DFT results

hydroxylated MgO(111) surface with 13.1 bridging OH groups per nm², Al atom (bonded to 3 C, and to O of the surface) of intact adsorbed AlMe3, 1.09 nm⁻² coverage | r2SCAN ΔSCF on r2SCAN+rVV10 geometries (remark: its lab check passed, but had no case like this; its calibration, in a metal, may not carry over) | core-level Al 2p3/2 binding energy (from the vacuum level of the adsorbate-free surface, calibrated to one measured line) 75.54 eV
alpha-quartz SiO2(0001) bearing 9.7 geminal silanol groups per square nanometer, Al atom (bonded to O and 2 C, and to O of the surface) of intact adsorbed AlMe2(OiPr), 0.70 nm⁻² coverage | HSE06 ΔSCF on r2SCAN+rVV10 geometries (remark: its lab check passed, but had no case like this; its calibration, in a metal, may not carry over) | core-level Al 2p3/2 binding energy (from the vacuum level of the adsorbate-free surface, calibrated to one measured line) 78.50 eV
clean (0001)-oriented α-Al2O3 surface, surface Al atom (bonded to 3 O, and to C of the adsorbate; 0.3 Å above the adsorbate-free surface's top heavy atom) beside reacted CF2 (split into CF (on Al and O) and F (on Al)), 0.73 nm⁻² coverage | HSE06 ΔSCF on r2SCAN+rVV10 geometries (remark: its lab check passed, but had no case like this; its calibration, in a metal, may not carry over; other products may be lower) | core-level Al 2p3/2 binding energy (from the vacuum level of the adsorbate-free surface, calibrated to one measured line) 78.92 eV
bare AlN(10-10), surface Al atom (bonded to 3 N, and to C of the adsorbate; 0.1 Å above the adsorbate-free surface's top heavy atom; one of 2 alike) beside intact adsorbed InMe3, coverage 1.08 per nm² | PBEsol ΔSCF on r2SCAN+rVV10 geometries (remark: its lab check passed, but had no case like this; partly dissociated, with a bond stretched by over 18%; its calibration, in a metal, may not carry over; at best metastable, as a reacted form is lower) | core-level Al 2p3/2 binding energy (from the vacuum level of the adsorbate-free surface, calibrated to one measured line) 77.40 eV
bare RuAl(110), surface Al atom (bonded to 6 Ru and 3 Al, and to C and Ru of the adsorbate; level with the adsorbate-free surface's top heavy atom) beside intact adsorbed tricarbonyl(2,3-dimethylbutadiene)ruthenium, coverage 1.00 per nm² | RPBE ΔSCF on r2SCAN+rVV10 geometries (remark: its lab check passed, but had no case like this; its calibration, in a metal, may not carry over; at best metastable, as a reacted form is lower) | core-level Al 2p3/2 binding energy (from the Fermi level, calibrated to one measured line) 72.15 eV
clean NiAl(110) surface, surface Al atom (bonded to 6 Ni and 4 Al, and to I of the adsorbate; 0.1 Å below the adsorbate-free surface's top heavy atom; one of 4 alike) beside reacted SiI4 (split into Si (on Al and Ni) and 4 × I (on Al and Ni)), 1.08 nm⁻² coverage | r2SCAN ΔSCF on r2SCAN+rVV10 geometries (remark: its lab check passed, but had no case like this; its calibration, in a metal, may not carry over; other products may be lower) | core-level Al 2p3/2 binding energy (from the Fermi level, calibrated to one measured line) 72.70 eV
pristine Al(111), surface Al atom (bonded to 9 Al, and to Si of the adsorbate; 0.2 Å above the adsorbate-free surface's top heavy atom) beside reacted SiH2Cl2 (split into ClH2Si (on Al) and Cl (on Al)), 0.91 nm⁻² coverage | RPBE ΔSCF on r2SCAN+rVV10 geometries (remark: its lab check passed, but had no case like this; other products may be lower) | core-level Al 2p3/2 binding energy (from the Fermi level, calibrated to one measured line) 72.54 eV | core-level Al 2p3/2 binding-energy shift (relative to the substrate's own line) -0.10 eV
pristine Mo(110), Al atom (bonded to O and 2 C, and to 2 Mo of the surface) of intact adsorbed AlMe2(OiPr), 0.89 nm⁻² coverage | RPBE ΔSCF on r2SCAN+rVV10 geometries (remark: its lab check passed, but had no case like this; its calibration, in a metal, may not carry over; at best metastable, as a reacted form is lower) | core-level Al 2p3/2 binding energy (from the Fermi level, calibrated to one measured line) 72.77 eV
bare a-InGaZnO4 surface, Al atom (bonded to 2 C and Cl, and to O of the surface) of intact adsorbed AlMe2Cl, 0.86 nm⁻² coverage | r2SCAN ΔSCF on r2SCAN+rVV10 geometries (remark: its lab check passed, but had no case like this; one small patch, and a learned potential made the glass; its calibration, in a metal, may not carry over; at best metastable, as a reacted form is lower) | core-level Al 2p3/2 binding energy (from the vacuum level of the adsorbate-free surface, calibrated to one measured line) 79.14 eV
pristine monoclinic ZrO2(-111), Al atom (in AlCl2; bonded to 2 Cl, and to 2 O of the surface) of reacted AlCl3 (split into AlCl2 (on O and Zr) and Cl (on Zr)), 0.75 nm⁻² coverage | PBEsol ΔSCF on r2SCAN+rVV10 geometries (remark: its lab check passed, but had no case like this; its calibration, in a metal, may not carry over; other products may be lower) | core-level Al 2p3/2 binding energy (from the vacuum level of the adsorbate-free surface, calibrated to one measured line) 79.24 eV
hydroxylated monoclinic HfO2(-111), with 2.3 terminal OH and 2.3 bridging OH per nm², Al atom (bonded to 3 Cl, and to 2 O of the surface) of intact adsorbed AlCl3, coverage 0.76 per nm² | PBEsol ΔSCF on r2SCAN+rVV10 geometries (remark: its lab check passed, but had no case like this; its calibration, in a metal, may not carry over) | core-level Al 2p3/2 binding energy (from the vacuum level of the adsorbate-free surface, calibrated to one measured line) 79.33 eV
gaseous fluorodimethylaluminium (AlMe2F), Al atom (bonded to F and 2 C), free gas-phase molecule | HSE06 ΔSCF on r2SCAN+rVV10 geometries (remark: its lab check passed, but lacked some of these elements; its calibration, in a metal, may not carry over) | core-level Al 2p3/2 binding energy (from the vacuum level, calibrated to one measured line) 80.46 eV
a-Si3N4 with 4.3 NH2/nm² and 4.3 NH/nm², Al atom (bonded to 3 Cl, and to N of the surface) of intact adsorbed AlCl3, 0.86 nm⁻² coverage | HSE06 ΔSCF on r2SCAN+rVV10 geometries (remark: its lab check passed, but had no case like this; one small patch, and a learned potential made the glass; the surface is metastable, as it has a lower form; its calibration, in a metal, may not carry over) | core-level Al 2p3/2 binding energy (from the vacuum level of the adsorbate-free surface, calibrated to one measured line) 78.75 eV